Simulation summary

A (10-11) slab of Fe3AlGe (R-3m, rhombohedral) (8.4 Å slab) was studied in hybrid DFT (HSE06), where its calculated band gap equals 0.0 eV.

IrNi2RuCu2 (C2/m) was studied in DFT (PBEsol), where its calculated band gap equals 0.0 eV.